DFT results

rutile SnO$_2$ [P4$_2$/mnm], complex formed by In on the Sn site and In on the Sn site, charge -1, spin 1/2, about Cs symmetry, nucleus: Sn with 6 O at 2.03 to 2.09 Å, 3.71 Å from the atom with the most spin by DFT-HSE06 (remark: the isotropic part lacks core polarization) -> tin-119 hyperfine tensor eigenvalue with the smallest absolute value 10.1 MHz, intermediate-magnitude principal component of the tin-119 hyperfine interaction 11.2 MHz, A(¹¹⁹Sn) principal value (largest in magnitude) 11.5 MHz
bare Ag(111), ordered monolayer of the amine C12H27N (R-NH2 → RNH2*, R = dodecyl), 3.97 molecules per nm², 2 per cell by BEEF-vdW on rev-vdW-DF2 geometries (remark: not checked against measurements) -> average reaction energy per adsorbate (uncoated surface and gas as reference, negative = favourable) -0.88 eV, surface work function prior to functionalisation 4.67 eV
hydroxylated m-ZrO$_2$($\bar{1}$11) at a bridging OH coverage of 4.5 nm⁻², C atom (bonded to H, 2 C and Mg; one of 5 alike) of intact adsorbed MgCp2, adsorbed at an areal density of 0.75/nm² by PBEsol ΔSCF on r²SCAN+rVV10 geometries (remark: not checked against measurements; partly dissociated, with a bond stretched by over 18%; a bond of the surface opens) -> ΔE$_B$(C 1s) relative to C bound to H, 2 C and Mg in the free Mg(C5H5)2 molecule -1.87 eV
In_4/SiO$_2$(101) (α-cristobalite, 2.4 OSiMe3 nm⁻², 2.4 OH nm⁻²), best structure from the search, no reaction with the substrate by rev-vdW-DF2 (remark: the same calculation in r2SCAN+rVV10 missed its lab check; an atom lies within the surface; may include a change of the surface itself; includes the cost of raising sunken adatoms to the surface) -> binding energy per atom relative to isolated adatoms (positive = bound) 0.80 eV, energy to remove one atom from the cluster as an isolated adatom 1.39 eV
complex of RuH$_2$Cl$_2$ with AlH$_2$Cl formed when RuHCl$_3$ and AlH$_3$ exchange ligands in the gas phase, total electron spin 0 by ωB97M-V//ωB97X-D3(BJ) (remark: not checked against measurements; a ground state's spin is unsure) -> H − H(separated reactants) at 298 K -302.3 kJ mol⁻¹
hydroxylated (001) surface of anatase TiO$_2$ with 4.7 terminal OH groups per nm², C atom (in C7H11NTi; bonded to H, 2 C and Ti; one of 5 alike) of the adsorbed product of the step O-H* + O-Ti(C5H5)(NMe2)2* → (O)2Ti(C5H5)(NMe2)* + HNMe2 (earlier: TiCp(NMe2)3 binds at O-H and loses NMe2 as HNMe2), adsorbed at an areal density of 0.78/nm² by HSE06 ΔSCF on r²SCAN+rVV10 geometries (remark: not checked against measurements; the real surface's full reconstruction is left out; the product may have lower forms) -> core-level C 1s binding-energy shift (relative to C bonded to H, 2 C and Ti in gaseous TiCp(NMe2)3) 0.05 eV
interstitial W in amorphous W$_{64}$B$_{20}$N$_{16}$, seeded in the largest open-volume sites and relaxed, site-averaged by DFT-r2SCAN (remark: a learned potential made the glass) -> Bader charge of W at rest 0.70 e, V$_{Bader}$(W) at the energy minimum 13.9 Å3, μ(W) at the equilibrium site 0 Bohr magnetons, minimum interatomic distance to W at its resting site 2.03 Å
P-4m2 GaAlAs$_2$ with 6.8×10²⁰ Be atoms/cm³ occupying 6.25% of the Ga positions, non-SOC calculation, ordered alloy host at its undoped r2SCAN lattice constants, periodic neutral impurity array by TASK on r²SCAN geometries (remark: the same calculation in HSE06 missed its lab check) -> calculated dopant-induced band-gap change ΔE$_g$ between host-derived band edges 0.013 eV